According to rev-vdW-DF2, PH/IrAl(110) with mixed Al/Ir termination (remark: this method missed its lab check) has an E<sub>form</sub> using PH<sub>3</sub> gas and H<sub>2</sub> gas as references of -1.46 eV.
According to scalar-relativistic ωB97M-V, a two-atom system of uncharged W and Bi in free space (lowest electronic state found, head-on collision, by centre-of-mass energy) (remark: not checked against measurements; lacks spin-orbit coupling, which matters here) has a classical turning point at 1 eV of 2.086 angstrom, a classical turning point at 3 eV of 1.998 angstrom, a classical turning point at 10 eV of 1.823 angstrom, a classical turning point at 30 eV of 1.597 angstrom and a classical turning point at 100 eV of 1.304 angstrom.
According to LAK on r2SCAN geometries, Si3Ge (P-4m2) with Te on 2.08% of the Ge sites (2.5×10²⁰ cm⁻³) (ordered alloy, periodic array of neutral dopants, at the undoped r2SCAN lattice, no spin-orbit coupling) (remark: not checked against measurements; its carriers are neither clearly free nor bound) has an energy of the conduction valley at 0.33 of the way from Γ to Z relative to the band edge (undoped host) of 0.156 eV.
According to r2SCAN+rVV10//rev-vdW-DF2, the reaction of adsorbed C<sub>6</sub>H<sub>6</sub> with adsorbed O to form adsorbed cyclic CCHCHCHCHCH and adsorbed OH on Ru(10-15) (remark: not checked against measurements) has a reaction energy for separately adsorbed reactants and products of 0.04 eV.